First-principles data

When a Ga atom (bonded to 5 O; 3.74 Å from the defect) at an O vacancy with one H 3.2 Å away (charge -1; as H on metal; the missing O was bonded to 3 In and 1 Ga; the metals nearest to the vacant site are Ga at 1.7 Å, In at 1.8 Å, In at 2.5 Å, Ga at 3.6 Å and Ga at 3.7 Å) in amorphous oxide of In and Ga in the atomic ratio 1:1 is calculated with HSE06 on r²SCAN geometries (remark: such values missed their lab check; a learned potential made the glass; metals trap two of the electrons, and in HSE06 such forms are almost never as stable as charge +1), the quadrupole coupling C_Q of ⁷¹Ga is 13.2 MHz.
When the recoil ejection of HfF from the surface of bare a-HfO$_2$ modified by 2:1 F-for-O replacement (10.0/nm²) (HfF (bridging ligands included) kicked normal to and out of the surface, 5 Hf-O, 2 Hf-F and 1 F-Hf bonds to the surface, Hf lying 3.97 Å below the top atom, 1.19 nm² lateral cell, 0 K) is calculated with HSE06 on r²SCAN geometries (remark: not checked against measurements; a learned potential made the glass), the frozen-atom removal energy (to take neutral HfF far away with every atom frozen) is 20.78 eV.
We ran r2SCAN on an O atom (bonded to 3 Ga; 3.26 Å from the defect) at an O vacancy holding two H (charge +2; as one H on metal and a hydroxyl; the missing O was bonded to 2 Ga and 1 Zn; nearest metals Ga at 1.7 Å, Zn at 2.1 Å, Ga at 2.9 Å, Ga at 3.1 Å and Zn at 3.3 Å) in amorphous InGaZnO_x (In/Ga/Zn molar ratio 1/2/1) (remark: not checked against measurements; a learned potential made the glass; includes a lasting rearrangement of the glass; without the cell's charged background, about 0.2 eV higher per unit of positive charge; with the core hole its sign may differ) and found that its initial-state O 1s binding-energy shift (relative to its element's mean in the defect-free film) is 0.49 eV and its initial-state O 1s binding-energy shift (relative to the same atom without the defect) is 0.25 eV.
We ran r2SCAN on an extra Br atom in amorphous TaN (mean over cells) (remark: not checked against measurements; a site's energy may be too low, if the glass itself settled; a most stable site has a host atom moved to another place, and a lower one may have been missed; a cell of the glass isn't fully settled; a learned potential made the glass) and found that its zero-point correction to the solution energy at the most stable site (from Br2 gas) is 0.02 eV.
When cubic AsB (No. 216) (under negative hydrostatic pressure) is calculated with r2SCAN, the distance between the B-As neighbours that the load stretches most (at 0% mean linear strain) is 2.072 Å, the distance between the B-As neighbours that the load stretches most (at 0.8% mean linear strain) is 2.089 Å, the distance between the B-As neighbours that the load stretches most (at 2% mean linear strain) is 2.114 Å, the distance between the B-As neighbours that the load stretches most (at 4% mean linear strain) is 2.155 Å, the distance between the B-As neighbours that the load stretches most (at 6% mean linear strain) is 2.197 Å and the distance between the B-As neighbours that the load stretches most (at 8% mean linear strain) is 2.238 Å.
We ran r²SCAN+rVV10 on O$_3$ on β-Si$_3$N$_4$(0001) with 6.0 Si-H and 6.0 NH per nm² (coverage 0.67 per nm², reacted: split into OH (with H from the surface, on Si), O (on Si) and O (on N), 2 O-O bonds opened) (remark: not checked against measurements; other products may be lower) and found that its reactive adsorption energy from the gas (negative if exothermic) is -4.46 eV.
When the conversion of adsorbed Hf(NH$_2$)I$_3$ and adsorbed hydrogen into adsorbed Hf(NH$_2$)I$_2$ and adsorbed HI on Hf/N-terminated HfN(100) is calculated with rev-vdW-DF2 (remark: freeing the products takes more than this barrier; a reactant or product has no intact minimum), the Hf-I distance in the transition state (breaking bond) is 3.76 Å, the I-H distance in the transition state (forming bond) is 1.94 Å, the magnitude of the transition state's imaginary frequency (rigid slab) is 278 cm-1, the net Bader charge on the adsorbate in the transition state is -0.95 e and the zero-point correction to the forward barrier is -0.08 eV.
When a Ga vacancy near the interface of pseudomorphic Al0.25Ga0.75N on GaN(0001) (3.5 Å into the Al0.25Ga0.75N from interface 2, the N face, (000-1), of GaN against Al0.25Ga0.75N, at a site bonded to 4 N) is calculated with HSE06 (remark: one site in one model; this method missed its lab check), the transition level above valence band of GaN (0/-1) is 1.35 eV, the transition level below conduction band of GaN (0/-1) is 1.87 eV, the transition level above valence band of Al0.25Ga0.75N (0/-1) is 1.59 eV, the transition level below conduction band of Al0.25Ga0.75N (0/-1) is 2.13 eV, the transition level above valence band of GaN (-1/-2) is 1.70 eV and the transition level below conduction band of GaN (-1/-2) is 1.51 eV.
We ran rev-vdW-DF2 on r²SCAN+rVV10 geometries on isolated Y atom on defective free-standing ML 1T-SnS$_2$ (one V_S, upper S sublayer) (remark: the same calculation in r2SCAN+rVV10 missed its lab check; a lower state that displaces an atom of the sheet isn't counted) and found that its binding energy (at its deepest site, against the free atom, positive if bound) is 6.71 eV and its energy relative to an adatom on the pristine sheet (at its deepest site) is -0.69 eV.
We ran HSE06 on the Ca–Li complex ($\mathrm{Ca_{Ga}}$–$\mathrm{Li_{Ga}}$) in beta-Ga$_2$O$_3$ (No. 12) (most stable geometry for each charge state) (remark: not checked against measurements) and found that its transition level above valence band (-1/-2) is 2.19 eV, its pressure coefficient of the transition level's height above the valence band (-1/-2) is 8 meV/GPa and its pressure coefficient of the transition level's depth below the conduction band (-1/-2) is 38 meV/GPa.
When Au replacing Al in cubic Al$_4$AsSb$_3$ (No. 215) (alloy with ordered site occupancies) is calculated with HSE06, the highest stable charge is 0.00 e and the lowest stable charge is -2 e.
We ran rev-vdW-DF2 on N$_2$H$_4$(ads) → 2 NH$_2$(ads) on Ir(100) (remark: not checked against measurements) and found that its reaction energy (each species adsorbed separately) is -2.11 eV.
We ran PBEsol on HSE06 geometries on the C–Ge complex ($\mathrm{C_{Al}}$–$\mathrm{Ge_{Al}}$) in alpha-Al$_2$O$_3$ (charge -1, spin 1/2, about C3 symmetry, nucleus: Al with 6 O at 1.84 to 1.98 Å, 3.1 Å from the atom with the most spin, mean of 3 alike) (remark: this charge is never the stable one; the isotropic part lacks core polarization) and found that its isotropic ²⁷Al hyperfine coupling a is 6.84 MHz and its axial ²⁷Al hyperfine coupling b (A∥ = a + 2b) is 0.70 MHz.
When the bound S–vacancy pair, with the vacancy on the Si site, in orthorhombic IrSi (No. 62) (S coordination: 6 Ir + 2 Si, incl. E$_f$ of the Si vacancy, μ_S from S$_2$(g), μ_Si from elemental Si) is calculated with RPBE on rescaled r²SCAN geometries (remark: not checked against measurements), the solution energy (without zero-point energy) is 1.52 eV and the solution energy (with zero-point energy from r2SCAN) is 1.56 eV.
We ran RPBE//rev-vdW-DF2 on CH$_3$CH(CH$_3$)OH on Br-precovered Mo(110) (5.3 Br/nm²) (A = 1.12 nm²) (remark: the same calculation in rev-vdW-DF2 missed its lab check on clean surfaces; the layer rearranges into a higher form than its reference, and a lower one may exist) and found that its adsorption energy (negative if bound) is 0.28 eV and its change in adsorption energy from the clean surface (positive if weaker) is 0.42 eV.
We ran HSE06 on Ag on Si's site in alpha-quartz SiO2 (P3221) (charge +1, spin 1, about C1 symmetry, nucleus: O with 1 Si at 1.70 Å and 1 Ag at 2.23 Å, with the most spin) (remark: a lower, rearranged state exists; may be spin-contaminated) and found that its net p spin on the atom (in its PAW sphere) is 0.731 electrons.
We ran PBE0-D3(BJ)//ωB97X-D3(BJ) on gaseous Pd(OH)(dmap) (name: (1-dimethylamino-2-propoxo)(hydroxo)palladium) and found that its electronic energy of the triplet relative to the singlet is 0.35 eV.
We ran r2SCAN on a Ga atom (bonded to 5 O; 3.61 Å from the defect) at an O vacancy (charge 0; the missing O was bonded to 2 In and 1 Ga; nearest metals In at 1.8 Å, Ga at 1.8 Å, In at 2.5 Å, Ga at 3.6 Å and Ga at 3.6 Å) in amorphous oxide of In and Ga in the atomic ratio 1:2 (remark: such values missed their lab check; a learned potential made the glass) and found that its quadrupole coupling C_Q of ⁷¹Ga is 6.2 MHz and its field-gradient asymmetry η is 0.77.
When an O atom (bonded to 1 In, 1 Ga and 1 Zn; 3.83 Å from the defect) at an O vacancy with one H 3.7 Å away (charge -1; as H on metal; the missing O was bonded to 1 In, 1 Ga and 2 Zn; the metals nearest to the vacant site are Ga at 1.2 Å, Ga at 1.7 Å, Ga at 2.8 Å, Zn at 3.0 Å and In at 3.3 Å) in InGaZnO$_4$ quenched into the amorphous state at 3 K ps⁻¹ is calculated with HSE06 on r²SCAN geometries (remark: such values missed their lab check; a learned potential made the glass; it may ionize in a larger cell; metals trap two of the electrons, and in HSE06 such forms are almost never as stable as charge +1), the quadrupole coupling C_Q of ¹⁷O is 5.24 MHz.
We ran binary-encounter-Bethe (BEB) theory on G0W0 levels//ωB97X-D3(BJ) on gaseous HfCl4(C2H4) (name: tetrachloro(ethylene)hafnium) (remark: not checked against measurements) and found that its total electron-impact ionization cross section at 12 eV is 0.192 Å², its total electron-impact ionization cross section at 15 eV is 3.03 Å², its total electron-impact ionization cross section at 20 eV is 8.69 Å², its total electron-impact ionization cross section at 30 eV is 16.2 Å², its total electron-impact ionization cross section at 50 eV is 21.9 Å² and its total electron-impact ionization cross section at 70 eV is 22.9 Å².
When Sb_5 on Si(100)-(2×1) fully terminated by H at one H per dimer atom (most stable flat-lying geometry) is calculated with r²SCAN+rVV10 (remark: the flat form isn't level), the shortest Sb-Sb distance within the cluster is 2.67 Å, the shortest distance to a surface H atom is 3.05 Å, the net Bader charge on the cluster is 0.09 e, the net Hirshfeld spin moment on the cluster is 1.0 μB and the adhesion energy against the free cluster frozen in this shape (positive if bound) is 0.61 eV.
When a Ta atom (bonded to 5 N, and to O of the surface) of intact adsorbed Ta(NMe2)5 on clean m-ZrO$_2$(-111) (at a coverage of 0.75/nm²) is calculated with HSE06 ΔSCF on r²SCAN+rVV10 geometries (remark: not checked against measurements; partly dissociated, with a bond stretched by over 18%; less sure for a transition metal in a compound), the core-level Ta 4f7/2 binding-energy shift (relative to Ta bonded to 5 N in gaseous Ta(NMe2)5) is 0.88 eV.
When the first transition state in the aqueous cleavage of the Si-F bond of Si(SiH3)3-F (a cluster model of silicon after a halogen's etch) by water (6 further explicit waters, in pure water, associative path; at this point: Si-O forms and H transfer) is calculated with ωB97M-V/SMD//B3LYP-D4, the Si-F Wiberg bond order (bond to the leaving group) is 0.39, the intrinsic atomic orbital charge on the central Si is 0.57 e, the intrinsic atomic orbital charge on the leaving F is -0.68 e and the Si-O Wiberg bond order (forming bond) is 0.38.
When the vacancy–H complex ($\mathrm{Va_{O}}$–$\mathrm{H_{i}}$) in cuprite Cu$_2$O (charge +1, atom: Cu with 1 H at 1.62 Å and 1 O at 1.90 Å, 1.6 Å from the defect) is calculated with PBEsol ΔSCF on r²SCAN geometries (remark: such values missed their lab check, which had only other elements; the H fills the vacancy), the core-level Cu 2p binding-energy shift (relative to the perfect crystal) is 0.98 eV.
We ran r2SCAN on tetragonal Al$_3$Ta (No. 139) (D0₂₂, [101] uniaxial-stress tension (transverse and shear stresses zero)) and found that its transverse strain (along [010], at 15% tensile strain) is -4.5 %, its transverse strain (along [010], at 17.5% tensile strain) is -6.0 % and its transverse strain (along [010], at 20% tensile strain) is -8.4 %.
We ran r2SCAN on Cr_i in a-SiCN:H ([H] = 39 at.%) (net charge +2, mean of per-cell minimum-energy sites) (remark: this method missed its lab check; the glass is a bond-switching model) and found that its distance from Cr to its nearest atom is 1.97 Å.
When the aqueous cleavage of the Si-O bond of Si(CH3)F2-OSiH3 (a cluster model of a low-k organosilicate) by water (3 further explicit waters, in pure water, associative path) is calculated with ωB97M-V/SMD//B3LYP-D4 (remark: this method missed its lab check), the gas-phase electronic part of the Gibbs energy barrier at 25 °C is 84.3 kJ/mol, the continuum solvation part of the Gibbs energy barrier at 25 °C is -56.0 kJ/mol, the zero-point part of the Gibbs energy barrier at 25 °C is -1.4 kJ/mol, the thermal enthalpy part of the Gibbs energy barrier at 25 °C is -2.5 kJ/mol and the entropic (-TΔS) part of the Gibbs energy barrier at 25 °C is 49.4 kJ/mol.
When the reactant complex of the gas-phase protolysis MoHCp2(OH) + H2O → MoCp2(OH)2 + H2 (multiplicity: singlet) is calculated with ωB97M-V//ωB97X-D3(BJ) (remark: not checked against measurements), the enthalpy at 298 K relative to the separated reactants is -46.1 kJ/mol.
When a Ga atom (bonded to 4 O at 1.81 to 1.86 Å) in amorphous oxide of In and Ga in the atomic ratio 1:5 (defect-free, melt-quenched sample 6) is calculated with r²SCAN with semicore states (remark: such values missed their lab check; a learned potential made the glass), the quadrupole coupling C_Q of ⁷¹Ga is -18.6 MHz.
When Mn replacing Hf in tetragonal HfO$_4$Si (No. 141) (net magnetization 4 μB (q = -1), 5 μB (q = -2)) is calculated with HSE06 (remark: such barriers missed their lab check, and real ones can be far lower), the classical capture barrier from the configuration-coordinate curves (electron capture at charge -1) is 1.45 eV, the Marcus capture barrier (electron capture at charge -1) is 1.68 eV, the classical capture barrier from the configuration-coordinate curves (hole capture at charge -2) is 1.06 eV and the Marcus capture barrier (hole capture at charge -2) is 0.51 eV.
When the gas-phase reaction Rh(Me-amd)(CO)2 → Rh(Me-amd)(CO) + CO (Me-amd: N,N'-dimethylacetamidinate) is calculated with a collision-limit estimate on CCSD(T)//PBE0-D3(BJ) with Lindemann falloff (remark: not checked against measurements), the log10 of an upper bound on the rate constant in s⁻¹ (300 °C, in 100 Pa of N2) is -1.1.
When an extra Sn atom in amorphous Ru50Zr50 (relaxed from the largest voids, mean over sites) is calculated with PBEsol on r²SCAN geometries (remark: the same calculation in r2SCAN missed its lab check; a learned potential made the glass; other atoms move most in some hops; single hops understate the barrier to diffusion), the barrier of the easiest single hop is 1.39 eV.